| Crystal | System | Method | Remark | Impurity segregation energy at the most favourable site with respect to a substitutional lattice site in bulk RhAl (negative = exothermic) [eV] |
|---|---|---|---|---|
| Σ5 (310)[001] symmetric tilt coincidence-site-lattice boundary in CsCl-type RhAl with Co occupying the Rh site | solute concentration at the boundary of 1 atom/0.84 nm² | DFT (PBEsol) | not checked against measurements | -0.08 |